Q: What does DFT-PBEsol give for PtMnGe (P-6m2)?
A: The density of states within about 0.4 eV of the Fermi level is 0.488 states/eV per atom, the spin polarisation near the Fermi level is -25.87 % and the largest spin moment on one atom is 3.550 μB.

Task: estimate the rev-vdW-DF2 result for ordered Hf0.5Ti0.5TaSe4 (P-1).
Answer: density of states within about 0.4 eV of the Fermi level 0.453 states/eV per atom and energy of mixing from TiTaSe4 and HfTaSe4 in the C2/m structure 2.915 meV/atom